Crystal, Symmetry, Method, Magnetization M [μ_B/atom]
Fe3Co2, I4/mmm, PBEsol, 2.3